At the r2SCAN+rVV10 level, Sn₂MgCl₆ (space group #12) shows a ⟨dNN⟩ (Cl site, 3-fold coordination) of 2.761 angstrom. According to MACE-MPA-0+D3(BJ) (machine-learned potential), Zr₂SOH₂Br₂ (space group #6) has an arithmetic mean of the Voigt and Reuss shear moduli of 31.54 GPa, a Young's modulus (Voigt–Reuss–Hill average) of 80.21 GPa and a Poisson's ratio (Voigt–Reuss–Hill average) of 0.272. According to DFT-PBEsol, Na₆BaP (space group #166) has a V/N of 39 Å³/atom. According to r2SCAN+D3(BJ), In₄Sc₂Te₃S₅ (space group #6) (+0.75% shear, axes [100] and [010]) has an average distance from each atom to its closest neighbor of 2.570 angstrom, a shortest Sc nearest-neighbour distance of 2.501 angstrom and a distance from scandium to the furthest atom in its first coordination sphere of 2.997 angstrom. At the DFT-HSE06 level, ZnPt₃Sb₂ (space group #63) shows a calculated electronic band gap of 0.0 eV. According to DFT-HSE06, MnPt3Ni4 (space group P4/mmm) (remark: not the ground state) has a calculated electronic band gap of 0.0 eV. At the SevenNet-l3i5 (machine-learned potential) level, La₂Ba₂O₅ (space group #14) shows an arithmetic mean of the Voigt and Reuss shear moduli of 35.75 GPa, a Young's modulus (Voigt–Reuss–Hill average) of 92.03 GPa, a Poisson's ratio (Voigt–Reuss–Hill average) of 0.287, a polycrystalline longitudinal elastic wave velocity vl of 4.386 km/s, a shear sound speed (polycrystalline) of 2.397 km/s and a Debye temperature from elastic constants of 299.5 K. At the DFT-HSE06 level, CsO₂Cl (space group #63) shows a lattice parameter a of 6.610 angstrom, a unit cell dimension b of 6.912 angstrom, a unit-cell edge length c of 8.484 angstrom, a D_calc of 3.433 g/cm³, an average distance from each atom to its closest neighbor of 1.954 angstrom and a shortest Cs nearest-neighbour distance of 3.162 angstrom. According to DFT-PBEsol, OsU₂C₂ (space group #139) (+3.6% (001) biaxial strain, out-of-plane dimension fixed) has a net spin moment of 0.1 Bohr magnetons per atom. According to DFT-r2SCAN, Na₃AsSe₃ (space group #161) has an enthalpy of formation of -0.9 eV/atom. At the MGGAC level, MoHfN₂ (space group #123) shows a N(E) within ~0.2 eV of EF of 0.601 states/eV per atom and an average band velocity magnitude at EF of 4.879 10⁵ m/s. According to DFT-r2SCAN, Pd₂Ni₂GeSi (space group #123) has a N(E) within ~0.4 eV of EF of 0.450 states/eV per atom. At the SevenNet-l3i5 (machine-learned potential) level, InBiF₆ (space group #147) (remark: doubtful: it relaxed to a cell whose proportions differ from the given one's by over 8%) shows a V/N of 19 Å³/atom. According to DFT (LDA), RbCN (space group Pmmn) has an electron band mass of 1.05 m_0. According to DFT (LDA), SnZr₄S₁₀ (space group #12) has an electron band mass of 0.57 m_0. According to DFT-PBEsol, SnZnAg₂S₂Te₂ (space group #40) has a N(E) within ~0.4 eV of EF of 0.360 states/eV per atom and an energy relative to the Fmm2 ordering of 48.17 meV/atom. At the PET-OMAD-S (machine-learned potential) level, CoRh2Se2O2 (space group Imma) shows a lowest zone-center optical phonon frequency (negative if imaginary) of 74.74 1/cm. According to DFT-r2SCAN, Fe₄Co₈Si₃Ge (space group #221) has an enthalpy of formation of -0.4 eV/atom. At the OFR2 level, H₂V₂O₅ (space group #12) (+2.4% equibiaxial strain in (001)) shows a net spin moment of 0.2 Bohr magnetons per atom. According to DFT-PBEsol, Dy2BiO2 (space group I4/mmm) (at 10 GPa) has a ΔV/V of -11.89 %. According to OFR2, AgOsTaO₆ (space group #149) (+2% equibiaxial strain in (0001)) has a N(E) within ~0.2 eV of EF of 0.355 states/eV per atom, a spin polarization around the Fermi energy of 60.07 % and a highest spin moment of any atom of 1.355 μ_B. At the HSE06+D3 level, GaTlSSe (space group #186) ([112̄0] axis strained uniaxially by +2.4%) shows a V/N of 26 Å³/atom. At the PET-OMat-S (machine-learned potential) level, In₂Ca₃As₄ (space group #12) shows a lowest zone-center optical phonon frequency (negative if imaginary) of 29.03 1/cm. At the WC level, CuCsC₂ (space group #131) (remark: doubtful: it includes the strain energy of another functional's geometry) shows an enthalpy of formation of 0.3 eV/atom. According to DFT-r2SCAN, In₄AuLiCa₂ (space group #38) (constrained to the Sr₂LiAuIn₄ lattice) has an average distance from each atom to its closest neighbor of 2.991 angstrom and a ⟨dNN⟩ (Ca site, 13-fold coordination) of 3.511 angstrom. At the DFT-r2SCAN level, Mg₃Ir₂Sc₃ (space group #189) shows a c33 of 133.3 GPa, a c44 of 37.57 GPa, a Poisson's ratio (Voigt–Reuss–Hill average) of 0.345, a polycrystalline longitudinal elastic wave velocity vl of 4.627 km/s, a shear sound speed (polycrystalline) of 2.249 km/s and a Debye temperature from elastic constants of 278.3 K. At the DFT-PBEsol level, Cu₆Ti₂HfMg₃ (space group #65) shows a calculated electronic band gap of 0.0 eV. At the HSE06+D3 level, PtSn₂S₆ (space group #12) (-1.5% equibiaxial strain in (001)) shows a lattice parameter a of 13.16 angstrom, a unit cell dimension b of 3.554 angstrom, a unit-cell edge length c of 8.593 angstrom, a D_calc of 5.350 g/cm³, an average distance from each atom to its closest neighbor of 2.446 angstrom and a shortest Sn nearest-neighbour distance of 2.529 angstrom. According to BEEF-vdW, Pt₉Pd₃Sc₂Mg₂ (space group #8) (Cm chemical order, 42% hetero-pairs) (remark: doubtful: it includes the strain energy of another functional's geometry) has an energy relative to the I4/mmm ordering of 1.160 meV/atom. At the HSE03 level, PtCoW₂Si₂ (space group #166) shows a V/N of 16 Å³/atom. According to DFT-PBEsol, Hf3B2N (space group P-3m1) (+2.4% uniaxial strain along [0001]) has a calculated electronic band gap of 0.0 eV. According to DFT-PBEsol, Ni2PdAl (space group P4/mmm) has a lowest zone-center optical phonon frequency (negative if imaginary) of 153.8 1/cm.